Calculated properties

According to r2SCAN on HSE06 geometries, an indium-site vacancy next to substitutional tungsten on the indium site in c-indium oxide (charge +1, spin 1/2, on the In site with 6 O at a mean 2.18 Å and the In site with 6 O at a mean 2.19 Å, about C1 symmetry, nucleus: In with 6 O at 2.13 to 2.22 Å, 4.15 Å from the atom with the most spin) (remark: this charge is never the stable one; the isotropic part lacks core polarization) has an isotropic ¹¹⁵In hyperfine coupling a of -25.0 MHz and an axial ¹¹⁵In hyperfine coupling b (A∥ = a + 2b) of 0.93 MHz.